Simulation summary

crystal  case  functional  remark  result
interstitial O near the a-Al₂O₃/a-InGa₃Zn₂O₈ interface  on the a-InGa₃Zn₂O₈ side, 0.2 Å from interface 1, bonds: 1 O at charge +2, 2 Ga and 2 Zn at charge -2  HSE06 hybrid DFT  one site in one model; the glass itself may hold the carrier; the defect moves or rebonds away from this site; its depth differs with its charge; this method missed its lab check  Fermi level above the amorphous InGa₃Zn₂O₈ VBM at which charge states 0 and -2 have equal formation energy 1.87 eV; trap level (0/-2) below EC of a-InGa₃Zn₂O₈ 0.99 eV; Fermi level above the amorphous Al₂O₃ VBM at which charge states 0 and -2 have equal formation energy 1.61 eV; trap level (0/-2) below EC of a-Al₂O₃ 3.83 eV
oxygen vacancy with incorporated nitrogen near the interface between amorphous HfO₂ and the amorphous InGa₃Zn₂O₈ beneath it  z = 1.0 Å into amorphous HfO₂, with z = 0 at interface 1  r2SCAN meta-GGA  one site in one model; one charge is only metastable; the defect moves or rebonds away from this site; includes a wider rearrangement of the stack; the same calculation in HSE06 missed its lab check  Fermi level above the amorphous InGa₃Zn₂O₈ VBM at which charge states +4 and +3 have equal formation energy 1.83 eV